Computed values

rhombohedral Ba2Cu2Ga in #166 / r2SCAN+rVV10 / product of resistivity and electron mean free path along the least favourable axis 38.0 ×10⁻¹⁶ Ω m² / transport spin polarization -1 %